| crystal | symmetry | system | functional | remark | result |
|---|---|---|---|---|---|
| orthorhombic InGaPAs | Pmm2, no. 25 | -2.4% uniaxial strain parallel to [001] | PET-OMat-S+D3(BJ) (machine-learned potential) | - | energy relative to the unstrained cell 2.607 meV/atom; uniaxial stress, positive in tension -1.385 GPa |
| SrPdF6 | Fm-3m | +2% biaxial strain in the (001) plane | PET-MAD-S 1.6 (machine-learned potential) | - | energy relative to the unstrained cell 6.221 meV/atom; mean in-plane stress, positive in tension 2.338 GPa |
| orthorhombic TiSe2 (titanium(IV) selenide) | Pbcn, no. 60 | (001) biaxial strain, ε = -1.6% | r²SCAN | - | energy relative to the unstrained cell 4.445 meV/atom; mean in-plane stress, positive in tension -2.066 GPa |
| tetragonal SrCu2O2 | I41/amd, no. 141 | (001) biaxial strain, ε = +0.5% | PET-OMAD-S (machine-learned potential) | - | energy relative to the unstrained cell 0.185 meV/atom; mean in-plane stress, positive in tension 0.413 GPa |
| L21 TiCu2Al | - | -3% uniaxial strain parallel to [110] | PET-OMat-S (machine-learned potential) | - | energy relative to the unstrained cell 5.389 meV/atom; uniaxial stress, positive in tension -4.054 GPa |
| Al3PAsSb | P3m1 | +2.4% biaxial strain in the (11-20) plane, other dimensions held | GGA-PBEsol | - | energy relative to the unstrained cell 13.40 meV/atom; mean in-plane stress, positive in tension 3.590 GPa |
| orthorhombic Mo2RhCo | Pmmm, no. 47 | +3.6% uniaxial strain parallel to [001] | r²SCAN | doubtful | energy relative to the unstrained cell 21.98 meV/atom |
| trigonal ZrSnPtS6 | P3m1, no. 156 | [1-100]–[0001] shear strain: +0.75% | optPBE-vdW | - | energy relative to the unstrained cell 0.036 meV/atom; shear stress 0.064 GPa |
| orthorhombic SrCuO2 | Cmcm, no. 63 | (010) biaxial strain, ε = -3% | WC | - | energy relative to the unstrained cell 14.88 meV/atom; mean in-plane stress, positive in tension -5.948 GPa |
| ZrSi2C3 | Imm2 | +1.5% uniaxial strain along [010] | GGA-PBEsol | - | energy relative to the unstrained cell 1.525 meV/atom; uniaxial stress, positive in tension 2.656 GPa |
| cubic aluminium nitride | F-43m, no. 216 | (001) biaxial strain, ε = -3% | GGA-PBEsol | - | energy relative to the unstrained cell 17.79 meV/atom; mean in-plane stress, positive in tension -9.395 GPa |
| Cu2CdSiSe4 | Pmn21 | +2% uniaxial strain along [100] | PET-OMat-S (machine-learned potential) | - | energy relative to the unstrained cell 1.781 meV/atom; uniaxial stress, positive in tension 1.246 GPa |
| SrMgS2O8 | R-3 | -1.5% biaxial strain in the (0001) plane | GGA-PBEsol | - | energy relative to the unstrained cell 2.213 meV/atom; mean in-plane stress, positive in tension -2.063 GPa |
| Ba3Au2Zn2As4 | P-3m1 | +1.5% uniaxial strain along [1-100] | GGA-PBEsol | - | energy relative to the unstrained cell 1.452 meV/atom; uniaxial stress, positive in tension 1.316 GPa |
| hcp cadmium metal | P63/mmc, no. 194 | -2.25% uniaxial strain parallel to [11-20] | MACE-MPA-0 (machine-learned potential) | - | energy relative to the unstrained cell 1.758 meV/atom; uniaxial stress, positive in tension -1.149 GPa |
| zinc-blende beryllia | - | (110) biaxial strain, ε = +1% | MS2 | - | energy relative to the unstrained cell 2.029 meV/atom; mean in-plane stress, positive in tension 5.279 GPa |
| MgAg2Al2 | C2/m | +3.6% biaxial strain in the (001) plane, other dimensions held | PET-MAD-S 1.6 (machine-learned potential) | - | energy relative to the unstrained cell 26.85 meV/atom; mean in-plane stress, positive in tension 6.220 GPa |
| tetragonal silicon(IV) sulfide | I-42d, no. 122 | -1.5% uniaxial strain parallel to [001] | r²SCAN | - | energy relative to the unstrained cell 0.403 meV/atom; uniaxial stress, positive in tension -0.387 GPa |
| monoclinic Sn3O4 (tritin tetraoxide) | P21/c, no. 14 | +2% uniaxial strain parallel to [001] | rVV10 | - | energy relative to the unstrained cell 1.484 meV/atom; uniaxial stress, positive in tension 1.421 GPa |
| monoclinic CoAuBi3 | P21/m, no. 11 | (001) biaxial strain, ε = +1% | PET-OMat-S (machine-learned potential) | - | energy relative to the unstrained cell 1.118 meV/atom; mean in-plane stress, positive in tension 0.698 GPa |
| CdI2-type germanium(II) iodide | P-3m1, no. 164 | (0001) biaxial strain, ε = -0.75% | rVV10 | - | energy relative to the unstrained cell 0.577 meV/atom; mean in-plane stress, positive in tension -0.343 GPa |
| Cu | Fm-3m | +1% uniaxial strain along [001] | GFN1-xTB (tight binding) | - | energy relative to the unstrained cell 0.110 meV/atom; uniaxial stress, positive in tension 0.302 GPa |
| CdI2-type tin(IV) selenide | - | (0001) biaxial strain, ε = +3% | r2SCAN+D3(BJ) | - | energy relative to the unstrained cell 17.42 meV/atom; mean in-plane stress, positive in tension 3.392 GPa |
| tetragonal BaFe2C2 | I4/mmm, no. 139 | (001) biaxial strain, ε = +1.5% | MACE-MPA-0 (machine-learned potential) | - | energy relative to the unstrained cell 6.009 meV/atom; mean in-plane stress, positive in tension 4.463 GPa |
| rock-salt tin(II) selenide | - | +2.4% strain along the [110] axis, no transverse cell relaxation | GGA-PBEsol | - | energy relative to the unstrained cell 4.392 meV/atom; uniaxial stress, positive in tension 2.184 GPa |
| monoclinic CsKWO2F4 | Cm, no. 8 | (001) biaxial strain, ε = +1.5% | GGA-PBEsol | - | energy relative to the unstrained cell 0.875 meV/atom; mean in-plane stress, positive in tension 0.526 GPa |
| AlSb | P63/mmc | +2% biaxial strain in the (0001) plane | HSEsol | doubtful | energy relative to the unstrained cell 5.764 meV/atom |
| rutile SnO2 | P42/mnm | +1.2% biaxial strain in the (110) plane | PET-OMat-S (machine-learned potential) | - | energy relative to the unstrained cell 5.032 meV/atom; mean in-plane stress, positive in tension 5.174 GPa |
| Mg2CdO3 | P-3m1 | -1.6% biaxial strain in the (10-10) plane | GGA-PBEsol | - | energy relative to the unstrained cell 5.728 meV/atom; mean in-plane stress, positive in tension -5.288 GPa |
| rhombohedral ordered In0.4Al0.6N | R3m, no. 160 | (0001) biaxial strain, ε = -1% | r²SCAN | - | energy relative to the unstrained cell 2.960 meV/atom; mean in-plane stress, positive in tension -3.885 GPa |
| Ag2ZnSnS4 | I-42m | -1% biaxial strain in the (110) plane | PET-OMAD-S (machine-learned potential) | - | energy relative to the unstrained cell 1.359 meV/atom; mean in-plane stress, positive in tension -0.989 GPa |
| trigonal Sn2PtS3Se3 | P3m1, no. 156 | +2.4% uniaxial strain parallel to [0001] | r2SCAN+D3(BJ) | - | energy relative to the unstrained cell 0.952 meV/atom; uniaxial stress, positive in tension 0.537 GPa |